r2SCAN gives a (1-12)-oriented surface of NdYGaAlO6 (space group P-1) a γ_surf of 1.4 J m-2.